Calculated properties

| Formula | Space group | Method | Result |
|---|---|---|---|
| Rb2PtH6 (rubidium platinum hydride) | Fm-3m | DFT-r2SCAN | nearest-neighbour Pt–H distance 1.64 Å; nearest-neighbour Rb–H distance 3.05 Å |
| intermetallic FeAu8 | I4/mmm | DFT-r2SCAN | nearest-neighbour Fe–Au distance 2.83 Å; closest Au–Au contact distance 2.84 Å |